Computed values

We ran ωB97M-V//ωB97X-D3(BJ) on gaseous BMe2Ph (name: dimethyl(phenyl)borane) and found that its C 2p contribution to the orbital from which the electron is removed in vertical ionisation is 98 % and its r_rms of the orbital vacated on vertical ionisation is 1.8 Å.

We ran ωB97M-V//ωB97X-D3(BJ) on gaseous LaEt2(NH2) (name: amidodiethyllanthanum) and found that its C 2p contribution to the orbital from which the electron is removed in vertical ionisation is 67 %, its La 5d contribution to the orbital from which the electron is removed in vertical ionisation is 15 %, its H 1s contribution to the orbital from which the electron is removed in vertical ionisation is 8 % and its r_rms of the orbital vacated on vertical ionisation is 1.7 Å.